First-principles data

An O atom (bonded to 2 In and 1 Ga at 1.90 to 2.12 Å) in amorphous form of InGaZnO₄ (defect-free, melt-quenched sample 4) was studied in HSE06 on r2SCAN geometries (remark: such values missed their lab check; a learned potential made the glass), where its C_Q (e²qQ/h) of ¹⁷O equals 5.53 MHz.